{"formula": "lanthanum yttrium lutetium oxide La₃YLu₄O₁₂", "sg": "Pm, monoclinic", "xc": "WC", "remark": "doubtful: it includes the strain energy of another functional's geometry", "enthalpy of mixing ΔH_mix from the Pnma end members LaLuO₃ and YLuO₃ [meV atom⁻¹]": 6.055}
{"formula": "LaY3Lu4O12", "sg": "Pm", "xc": "r2SCAN", "remark": "doubtful: it includes the strain energy of another functional's geometry", "enthalpy of mixing ΔH_mix from the Pnma end members LaLuO₃ and YLuO₃ [meV atom⁻¹]": 6.631}